Computed values

Task: estimate the DFT-r2SCAN result for an O-vacancy–2H complex near the interface of a HfO₂ overlayer on Ge(001) (0.4 Å deep in a-HfO₂ from interface 1 (top (001) surface of Ge)) (remark: one site in one model; the passivant doesn't stay bonded at the defect; not checked against measurements).
Answer: binding energy (positive if bound) relative to 2 separate atoms of interstitial H 1.4 Å into the amorphous HfO2 (Fermi level at the VBM of Ge) -0.25 eV and binding energy (positive if bound) relative to 2 separate atoms of interstitial H 1.4 Å into the amorphous HfO2 (Fermi level at mid-gap of Ge) -0.25 eV